First-principles data

CuGa$_{3}$As$_{2}$Te$_{2}$ (P-4m2, no. 115) (ε$_{biax}$ = +1% in the (110) plane) was studied in HISS, where its calculated minimum direct energy gap equals 1.216 eV, its strain energy E$_{s}$ equals 1.558 meV atom⁻¹ and its average in-plane stress (tensile positive) equals 1.009 GPa.
Within r2SCAN+D3(BJ)-ATM+SOC, Y$_{3}$Ag$_{2}$AuCu$_{3}$In$_{3}$ (Imm2, no. 44) is found to have a calculated band gap E$_{g}$ of 0.0 eV.
Within PET-OMat-S (machine-learned potential), Na$_{2}$ScInI$_{6}$ (R3, no. 146) is found to have an E$_{form}$ of -1.2 eV atom⁻¹.
Within GGA-PBEsol, Al$_{3}$PAs$_{2}$ (P3m1, no. 156) (ε$_{biax}$ = +1.6% in the (0001) plane) is found to have a calculated minimum direct energy gap of 1.831 eV.
InBiTa$_{2}$O$_{8}$ (P-1, no. 2) (ε$_{biax}$ = +1.6% in the (001) plane) was studied in RS-DDH+SOC, where its calculated minimum direct energy gap equals 4.545 eV.
Ti$_{4}$PdAg (Cmmm, no. 65) was studied in MACE-MPA-0 (machine-learned potential), where its bulk elastic modulus equals 133 GPa.
Within GGA-PBEsol, YBiO$_{4}$ (C2/c, no. 15) is found to have an elastic-constant Debye temperature T$_{D}$ of 391.9 K.
Cu$_{2}$SnS$_{3}$ (dicopper tin trisulfide) (Imm2, no. 44) (ε$_{biax}$ = -1% in the (001) plane) was studied in GGA-PBEsol, where its near-Fermi-level density of states (DOS, window half-width ≈ 0.2 eV) equals 0.063 states/eV per atom, its strain energy E$_{s}$ equals 1.030 meV atom⁻¹ and its average in-plane stress (tensile positive) equals -0.848 GPa.
Within WC, CdHg$_{2}$Se$_{3}$ (P3m1, no. 156) (remark: doubtful: it includes the strain energy of another functional's geometry) is found to have an E$_{form}$ of -0.3 eV atom⁻¹.
Within r2SCAN meta-GGA, Li$_{7}$TaO$_{6}$ (R3, no. 146) (ε$_{biax}$ = +1.2% in the (0001) plane) is found to have a calculated band gap E$_{g}$ of 5.0 eV.
ordered Cd$_{0.2}$Zn$_{0.8}$Se$_{0.4}$Te$_{0.6}$ (R3m, no. 160) (+2% axial strain in the [1-100] direction) was studied in GGA-PBEsol, where its lowest q = 0 optical phonon frequency ν$_{opt}$ (minus sign if imaginary) equals 24.87 cm^-1.
Within MACE-MPA-0 (machine-learned potential), Ta$_{5}$Pd$_{2}$ (I4/mmm, no. 139) (ε$_{biax}$ = +1.6% in the (001) plane) is found to have an atomic volume of 18 Å³ per atom.
V$_{3}$C$_{2}$ (R-3c, no. 167) was studied in GGA-PBEsol, where its bulk elastic modulus equals 278 GPa.
AlNiPt$_{2}$ (P4/mmm, no. 123) was studied in DFT-LDA, where its near-Fermi-level density of states (DOS, window half-width ≈ 0.4 eV) equals 0.814 states/eV per atom and its highest spin magnetic moment among all atomic sites equals 0.000 μB.
CaPd$_{2}$PSb (I4mm, no. 107) was studied in LDA (VWN), where its near-Fermi-level density of states (DOS, window half-width ≈ 0.2 eV) equals 0.381 states/eV per atom.
WRh$_{2}$ (Immm, no. 71) was studied in GGA-PBEsol (remark: without LO-TO splitting), where its ω$_{max}$(Γ) equals 227 cm^-1.
Within HSE06 hybrid DFT, LaMnGa (P4/nmm, no. 129) (remark: not the ground state) is found to have a magnetic moment per atom of 1.3 μ_B/atom.
Within HSE06 hybrid DFT, Mg2ScCu (I4/mmm) (remark: without LO-TO splitting) is found to have an ω$_{max}$(Γ) of 256 cm^-1.
Within PET-OMat-S+D3(BJ) (machine-learned potential), ZrSn2S4Se2 (Cm) is found to have an atomic volume of 24 Å³ per atom.
Ba$_{2}$V$_{3}$O$_{9}$ (P2$_{1}$, no. 4) was studied in GGA-PBEsol, where its magnetic moment per atom equals 0.1 μ_B/atom.
SrSnO$_{3}$ (strontium stannate) (R-3c, no. 167) was studied in DD-r2SCANH, where its calculated band gap E$_{g}$ equals 4.7 eV. In experiments on SrSnO3 (Pnma), the band gap is 4.0 eV (approximate value).
AuLaO$_{2}$ (P6$_{3}$/mmc, no. 194) was studied in r2SCAN meta-GGA, where its atomic volume equals 16 Å³ per atom.
Within GGA-PBEsol, BeCu2Br2Cl2 (Fmm2) is found to have a bulk elastic modulus of 32 GPa.
Al2Te3 (I41md) was studied in PET-OMat-S (machine-learned potential) (remark: without LO-TO splitting), where its ω$_{max}$(Γ) equals 379 cm^-1.